low-density a-InGaZnO4 (5.24 g/cm³) with interstitial H, 168-atom model no. 3 by HSE06 (relaxed in HSE06) + transition-state theory with r²SCAN prefactors (remark: a learned potential made the glass; the activation energy is too high, to judge by measurements) -> log D (base 10, D in cm²/s) for the +1 charge state at 100 °C -18.5, log D (base 10, D in cm²/s) for the +1 charge state at 200 °C -15.2, log D (base 10, D in cm²/s) for the +1 charge state at 300 °C -13.0, log D (base 10, D in cm²/s) for the +1 charge state at 400 °C -11.4